Simulation summary

Sc4PAsBi2 in P2/m, No. 10, under +1.8% shear between [010] and [001] by DFT-r2SCAN => average nearest-neighbor distance 2.770 Å, distance from phosphorus to the closest atom in its first coordination shell 2.699 Å, longest P bond length in the first coordination shell 2.717 Å
RuAsSe in P2_1/c, No. 14, keeping the FeAsSe lattice by DFT-HSE06 => average nearest-neighbor distance 2.352 Å, average of the 6 shortest interatomic distances from the Ru site 2.367 Å
Cd2YSbO6 in R3, No. 146, under +1.5% shear between [0001] and [11-20] by DFT-HSE06 => average nearest-neighbor distance 2.055 Å, distance from yttrium to the closest atom in its first coordination shell 2.199 Å, longest Y bond length in the first coordination shell 2.323 Å
InLiSe2 in I-42d, No. 122, keeping the LiGaSe2 lattice by DFT-r2SCAN => average nearest-neighbor distance 2.447 Å, average of the 4 shortest interatomic distances from the In site 2.546 Å